In3VTi4 (space group I4/mmm, tetragonal) by MN15-L → density of states within about 0.2 eV of the Fermi level 0.539 states/eV per atom
YbPt (space group Pm-3m), +1.2% biaxial strain in the (111) plane by r²SCAN → energy relative to the unstrained cell 2.981 meV/atom, mean in-plane stress, positive in tension 1.826 GPa